First-principles data

- HgC<sub>4</sub>H<sub>10</sub>S<sub>2</sub> [No. 15]: evGW0 from r²SCAN least direct gap by evGW0 5.17 eV
- barium zirconium borate (BaZr(BO<sub>3</sub>)<sub>2</sub>) [No. 167]: evGW0 from r²SCAN least direct gap by evGW0 7.66 eV
- GaScO<sub>3</sub> [No. 221]: evGW0 from r²SCAN least direct gap by evGW0 4.23 eV